First-principles data

When Zn2SnAs3 (space group #8) (Imm2-type ordering) is calculated with N12 (remark: doubtful: it includes the strain energy of another functional's geometry), the energy per atom referenced to the Cc atomic arrangement is 0.704 meV/atom. We ran DFT-PBEsol on CdGePAs (space group #1) and found that its energy per atom referenced to the Cc atomic arrangement is 2.911 meV/atom.